Simulation summary

formula  space group  system  functional  result
CuAl2-type Ta2Ni  I4/mcm  at 600 K  r2SCAN  frequency at 50% cumulative lattice thermal conductivity 74 cm-1; frequency at 90% cumulative lattice thermal conductivity 214 cm-1
AgAlSeS  Cc  -  r2SCAN  stiffness coefficient c<sub>11</sub> 96.0 GPa; stiffness coefficient c<sub>12</sub> 41.5 GPa; stiffness coefficient c<sub>13</sub> 54.4 GPa; stiffness coefficient c<sub>22</sub> 98.7 GPa; stiffness coefficient c<sub>23</sub> 56.3 GPa; stiffness coefficient c<sub>33</sub> 74.3 GPa
CaTa2O6  Pnma  O 1s core level, reference: IrO2, in space group 136  r2SCAN  VBM-referenced binding energy (BE) 527.70 eV; chemical shift of the core level -2.30 eV; initial-state CLS -3.82 eV; final-state contribution to the CLS 1.51 eV
HgMg<sub>2</sub>Se<sub>3</sub>  Cc, no. 9  -  r2SCAN and r2SCAN+rVV10  refractive index for polarisation parallel to the b-axis 2.351; index of refraction (polarization at polar angle 87° from z, azimuth 180° from x) 2.359; index of refraction (polarization at polar angle 3° from z, azimuth 0° from x) 2.391